orthorhombic CuMg₄Y (#65), point defect Ca_Mg (site 6 of 6), sublattice concentration 1/32 | DFT-r2SCAN | lattice constant a: 13.54 Å | unit-cell parameter b: 20.26 Å | c-axis lattice parameter: 3.911 Å | average bond length at the dopant site (12 nearest neighbors): 3.325 Å | ΔV_atom/V_atom: 1.516 %
cubic Al₂Rh (#225) | DFT-r2SCAN | lattice constant a: 5.826 Å | density: 5.269 g/cm^3 | mean nearest-neighbour (NN) spacing: 2.523 Å | mean separation ⟨d⟩ between rhodium and its 8 closest neighbors: 2.523 Å
Ru3RhPt (P3m1) | DFT-r2SCAN | lattice constant a: 2.719 Å | c-axis lattice parameter: 21.74 Å
β-mercury sulfide, point defect Te_Hg, sublattice concentration 1/16 | DFT-r2SCAN | lattice constant a: 5.959 Å | average bond length at the dopant site (4 nearest neighbors): 2.836 Å | ΔV_atom/V_atom: 1.498 %
monoclinic Co₃Fe₅Pt₈ (#6), point defect Ga_Fe (site 3 of 5), sublattice concentration 1/10 | DFT-r2SCAN | lattice constant a: 5.456 Å | unit-cell parameter b: 3.696 Å | c-axis lattice parameter: 11.27 Å | average bond length at the dopant site (12 nearest neighbors): 2.717 Å | ΔV_atom/V_atom: 0.447 %
CoPdGe2Si2 (R3m), In substituting for Si (4-fold site), 1 in 8 | DFT-r2SCAN | lattice constant a: 3.894 Å | c-axis lattice parameter: 21.33 Å | average bond length at the dopant site (4 nearest neighbors): 2.638 Å | ΔV_atom/V_atom: 2.769 %
tetragonal CuIn₃Pd₁₂ (#123) | DFT-r2SCAN | lattice constant a: 4.005 Å | c-axis lattice parameter: 15.48 Å
tetragonal As₂CsMg₄P (#123) | DFT-PBEsol | lattice constant a: 4.412 Å | c-axis lattice parameter: 10.54 Å
cubic GeO₅Sr₃ (#215) | DFT-HSE06 | lattice constant a: 5.302 Å
rhombohedral Al₃GaHf₂ (#166) | DFT-r2SCAN | lattice constant a: 5.251 Å | c-axis lattice parameter: 12.72 Å
BaSbAs2 (C2/m) | DFT-r2SCAN | lattice constant a: 10.39 Å | unit-cell parameter b: 8.052 Å | c-axis lattice parameter: 6.294 Å
orthorhombic AsLi₂NaO₄ (#31), point defect Cl_O (site 2 of 3), sublattice concentration 1/16 | DFT-HSE06 | lattice constant a: 6.927 Å | unit-cell parameter b: 5.276 Å | c-axis lattice parameter: 5.322 Å | average distance from the dopant atom to the nearest neighboring atom: 2.258 Å | ΔV_atom/V_atom: 5.468 %
tetragonal MgTi₂Zr₃ (#123) | DFT-r2SCAN | lattice constant a: 3.052 Å | c-axis lattice parameter: 13.70 Å
cubic InPd₃ (#221), point defect Pt_In, 12.5% Pt-doped | DFT-r2SCAN | lattice constant a: 3.994 Å | average bond length at the dopant site (12 nearest neighbors): 2.800 Å | ΔV_atom/V_atom: -0.875 %
monoclinic Al₂Ca₃Ga₄ (#12) | DFT-r2SCAN | lattice constant a: 10.97 Å | unit-cell parameter b: 4.389 Å | c-axis lattice parameter: 8.646 Å
tetragonal NpOSe (#129), point defect Sb_Se, sublattice concentration 1/8 | DFT-PBEsol | lattice constant a: 3.823 Å | c-axis lattice parameter: 6.976 Å | average bond length at the dopant site (13 nearest neighbors): 3.190 Å | ΔV_atom/V_atom: 1.678 %
CaCuAs (P-62m) | DFT-r2SCAN | lattice constant a: 6.824 Å | c-axis lattice parameter: 4.195 Å | density: 5.258 g/cm^3 | mean nearest-neighbour (NN) spacing: 2.729 Å | minimum atomic pair distance r_min: 2.652 Å
hexagonal Ag₆CaGa₄ (#187), point defect Pt_Ag (10-fold site), sublattice concentration 1/18 | DFT-r2SCAN | lattice constant a: 7.387 Å | c-axis lattice parameter: 4.277 Å | average bond length at the dopant site (10 nearest neighbors): 2.867 Å | ΔV_atom/V_atom: -0.718 %
orthorhombic Fe₄P₄Ti₃ (#71), substitutional vanadium impurity at the titanium site (6-fold site), sublattice concentration 1/9 | DFT-r2SCAN | lattice constant a: 3.548 Å | unit-cell parameter b: 6.309 Å | c-axis lattice parameter: 11.69 Å | average bond length at the dopant site (6 nearest neighbors): 2.549 Å | ΔV_atom/V_atom: -0.560 %
Ti3Co2Ga3 (P-62m) | DFT-r2SCAN | lattice constant a: 6.639 Å | c-axis lattice parameter: 2.967 Å | density: 6.902 g/cm^3 | mean nearest-neighbour (NN) spacing: 2.527 Å | minimum atomic pair distance r_min: 2.481 Å
monoclinic wolframite scandium niobate, point defect Zn_Nb, sublattice concentration 1/4 | DFT-HSE06 | lattice constant a: 4.800 Å | unit-cell parameter b: 5.711 Å | c-axis lattice parameter: 5.118 Å | average bond length at the dopant site (6 nearest neighbors): 2.041 Å | ΔV_atom/V_atom: 0.866 %
tetragonal zinc tin antimonide (#122), substitutional vanadium impurity at the tin site, 25% V-doped | DFT-r2SCAN | lattice constant a: 6.256 Å | c-axis lattice parameter: 12.58 Å | average bond length at the dopant site (4 nearest neighbors): 2.679 Å | ΔV_atom/V_atom: -2.419 %
tetragonal Al₃CuRu₂ (#123) | DFT-r2SCAN | lattice constant a: 3.034 Å | c-axis lattice parameter: 8.595 Å | density: 7.272 g/cm^3 | mean nearest-neighbour (NN) spacing: 2.546 Å | mean separation ⟨d⟩ between ruthenium and its 14 closest neighbors: 2.747 Å
monoclinic silver antimonate (#12) | DFT-HSE06 | lattice constant a: 5.397 Å | unit-cell parameter b: 9.182 Å | c-axis lattice parameter: 6.277 Å